GAM gives Hg3MgS4 in No. 160 a theoretical VBM–CBM gap of 0.3 eV.
mBEEF predicts that Sc2CrCu9 in P4/mmm has a theoretical VBM–CBM gap of 0.0 eV.
HSE gives Ti2C in P-3m1 (on the lattice of Zr2C) a theoretical VBM–CBM gap of 0.0 eV.
HSE predicts that Zr6MoWN12 in Cm (+1.5% uniaxial strain along [010]) has a theoretical VBM–CBM gap of 2.5 eV.
LDA predicts that C6H11NO5 in No. 1 (+1% uniaxial strain along [010]) has a theoretical VBM–CBM gap of 4.6 eV.
OFR2 predicts that Ni3O7Zn in No. 148 (+2% biaxial strain in the (0001) plane) has a theoretical VBM–CBM gap of 0.9 eV.
PBEsol0 gives C8H6O4 in No. 2 (at 4 GPa) a theoretical VBM–CBM gap of 4.1 eV.
HSE predicts that O3Sr in No. 113 has a theoretical VBM–CBM gap of 4.7 eV.
HISS predicts that CH7P7O4 in No. 7 has a theoretical VBM–CBM gap of 2.1 eV.
HSE06+D3 gives C5H5ClIN in No. 11 (-2.25% uniaxial strain along [001], other dimensions held) a theoretical VBM–CBM gap of 3.1 eV.
HSE predicts that Cs2SnF2I4 in I4/mmm has a theoretical VBM–CBM gap of 2.4 eV.
r²SCAN gives Cs2I6Po in No. 225 a theoretical VBM–CBM gap of 1.8 eV.